According to r²SCAN, a (10-10)-oriented surface of hexagonal InAuLu (P-62m) (d_slab = 20.0 Å) has a mean distance to the nearest neighbour of 2.872 Å, a distance between the film's outermost nuclei of 18.49 Å and a shortest distance between two atoms of 2.799 Å.
According to TM, the (0001) surface of NiSn3 (P63/m) (7.9 Å film) (remark: doubtful) has a density of states within about 0.2 eV of the Fermi level of 0.564 states/eV per atom.
According to revTPSS, tetragonal Pt2CaB2C (I4/mmm) has a density of states within about 0.4 eV of the Fermi level of 0.168 states/eV per atom.
At the WC level, a (101)-oriented surface of tetragonal Zn3TiZr2 (P4/mmm) (d_slab = 12.2 Å) shows a density of states within about 0.2 eV of the Fermi level of 0.957 states/eV per atom.
At the PBEsol level, a (100)-oriented surface of tetragonal InCu8 (I4/mmm) (d_slab = 3.9 Å) shows a density of states within about 0.2 eV of the Fermi level of 0.358 states/eV per atom.
According to r²SCAN, rhombohedral Sc2SiS (R-3m) has a volume of 19.2 Å³/atom.
At the HSE03 level, scandium on the hafnium site in cubic Ru3HfC (Pm-3m) (1 in every 8 substituted) shows a density of states within about 0.4 eV of the Fermi level of 0.234 states/eV per atom.
At the LDA level, monoclinic Zn4SeTeS2 (Cm) shows an electron effective mass of 0.14 m_e.
According to r²SCAN, triclinic Al4B4P2Sb5As (P1) has a mean distance from Sb to its 4 nearest neighbours of 2.470 Å.
At the PBEsol level, As substituting for S in CuBSSe (I212121) (1 in 8) shows a net spin moment of the cell of 0.926 μB and a largest spin moment on one atom of 0.119 μB.
At the r²SCAN level, neutral hydrogen in an interstitial position in rhombohedral Y5La3S8 (R-3m) (32-atom host supercell, chemical potentials taken from the elemental phases) shows a formation energy of -0.09 eV.
According to PBEsol, the (100) surface of Ba6CaMg (I4/mmm) (6.4 Å film) has a density of states within about 0.2 eV of the Fermi level of 1.314 states/eV per atom.
According to r²SCAN, Ti substituting for Cd in zinc-blende CdS (F-43m) (1 in 16) (remark: doubtful) has a net spin moment of the cell of 1.927 μB and a largest spin moment on one atom of 1.478 μB.
According to HSE06, cubic Zr4O (Pm-3m) has a density of states within about 0.4 eV of the Fermi level of 0.554 states/eV per atom.
At the MVS level, Hf4SeS (P-6m2) shows a density of states within about 0.4 eV of the Fermi level of 0.411 states/eV per atom.
At the PBEsol level, a (010) slab of Cu2NiTi (roughly 8 angstroms thick, using the ordered phase's crystallographic axes, outermost copper atoms replaced by silver) shows a mean distance to the nearest neighbour of 2.425 Å, a height between the outermost atoms of 6.492 Å and a distance from a replaced site to the nearest atom of the rest of the film of 2.570 Å.
According to LDA, a (110)-oriented surface of tetragonal AlPdZr2 (P4/mmm) (d_slab = 8.5 Å) (remark: doubtful: it includes the strain energy of another functional's geometry) has a surface energy of 1.97 J/m2.
According to r²SCAN, Pb substituting for Sb in ZrSbSe (C2/m) (1 in 10) has a density of states within about 0.4 eV of the Fermi level of 0.213 states/eV per atom.
According to PBEsol, a neutral Ni-on-Fe antisite in FeRhNi2 (P4/mmm) (32-atom cell, from the pure elements) has a formation energy of 0.50 eV.
At the optB88-vdW level, scandium on the calcium site in hexagonal CdCaPH (P6_3mc) (1 in every 8 substituted) (remark: doubtful: it includes the strain energy of another functional's geometry) shows a substitution energy of 1.39 eV.
According to PBEsol, Au substituting for Cu in Ba2Sr2Cu (P4/mmm) (12.5% Au) has a density of states within about 0.4 eV of the Fermi level of 1.085 states/eV per atom.
At the WC level, a (11-20)-oriented surface of rhombohedral AlFe4VSi2 (R-3m) (d_slab = 3.9 Å) (remark: doubtful) shows a work function of 4.50 eV.
At the r²SCAN level, rhombohedral V2CS (R-3m) shows a density of states within about 0.2 eV of the Fermi level of 0.633 states/eV per atom, a mean Fermi velocity of 2.912 10⁵ m/s, a shear modulus (Hill average) of 113.2 GPa, a Young's modulus (Hill average) of 284.1 GPa, an elastic constant C11 of 322.0 GPa and an elastic constant C12 of 68.16 GPa.
According to PET-OMat-S (machine-learned potential), Be6NiZn (R-3m) has a lowest optical phonon at the zone centre (negative if imaginary) of 103.9 cm⁻¹.